DFT results

Ti2Pt2GeSi (space group R3m) by MACE-MPA-0 (machine-learned potential) => bulk modulus B 170 GPa
MgIn2Se4 (space group I-42m), (110) biaxial strain, ε = +0.8% by DFT-r2SCAN => energy difference ΔE with respect to the unstrained lattice 0.802 meV atom⁻¹, mean biaxial stress (tension positive) 0.554 GPa
TaTi2SiC4 (space group P3m1), -0.8% uniaxial strain along [0001] by DFT-PBEsol => average volume per atom 12.5 A^3/atom
TaAgPtZn (space group I-4m2) by DFT-PBEsol => average DOS within approximately ±0.2 eV of the Fermi level 0.299 states/eV per atom, Fermi velocity averaged over the Fermi surface 2.814 10⁵ m/s, Voigt–Reuss–Hill shear modulus 40.61 GPa, Hill-averaged Young's modulus 114.0 GPa, second-order elastic constant C11 251.6 GPa, second-order elastic constant C12 136.7 GPa
NaLi2MoF6 (space group R-3), uniaxial ε_[0001] = +3%, ε⊥ = 0 by mBJ => maximum site-projected spin moment 2.743 Bohr magnetons
Ti4NiCu (space group P4/mmm) by LAK (remark: doubtful: it includes the strain energy of another functional's geometry) => ΔHf -0.15 eV atom⁻¹
SnSiS4 (space group I-4) by DFT-PBEsol => isotropically averaged refractive index n(λ → ∞) 2.426, optical anisotropy Δn (ne − no) 0.079
Hg4S3Se (space group I4/mmm) by DFT-PBEsol => lowest zone-centre optic mode frequency (negative when imaginary) 41.90 cm⁻¹
FrRb2Ag3Bi2 (space group R-3m) by DD-r2SCANH => computed Eg (direct) 1.993 eV
NaCd2InSe4 (space group I-42m) by PET-MAD-S 1.6 (machine-learned potential) => Voigt–Reuss–Hill shear modulus 10.70 GPa, Hill-averaged Young's modulus 29.41 GPa, second-order elastic constant C11 50.88 GPa, second-order elastic constant C12 33.71 GPa, second-order elastic constant C13 35.07 GPa, second-order elastic constant C33 43.52 GPa
Sc3In3AlN7 (space group R3m) by DFT-r2SCAN => conduction-band effective mass 0.67 m0
Heusler TiCu2Al, (110) biaxial strain, ε = +1% by DFT-HSE06 => lowest zone-centre optic mode frequency (negative when imaginary) 137.5 cm⁻¹
InC3O6H3 (space group R3m) by DFT-PBEsol => ΔHf -1.00 eV atom⁻¹
TiSiC2 (space group R3m), -0.5% uniaxial strain along [0001] by rSCAN => average volume per atom 11.6 A^3/atom
A15 V3As (space group Pm-3n) by MACE-MPA-0 (machine-learned potential) => lowest zone-centre optic mode frequency (negative when imaginary) 80.81 cm⁻¹
La3Cu (space group P4/mmm) by DFT-PBEsol (remark: without LO-TO splitting) => highest Γ-point phonon frequency 112 cm⁻¹